Calculated properties

* Y4ZnS3 (I4/mmm): r2SCAN unscreened intraband plasma energy 2.53 eV, minimum Drude plasma frequency over polarization directions 2.42 eV, lowest plasmon energy 12.62 eV, LSPR quality factor −ε′/ε″ (λ = 633 nm) 0.10, percentage of solar radiation absorbed by an opaque slab 53 %, visible transmittance T_vis at a film thickness of 10 nm 45 %
* C₄H₈N₂O₃ (P2₁/c, no. 14): HSE06 theoretical direct band gap 6.08 eV, theoretical fundamental gap including spin–orbit effects 6.05 eV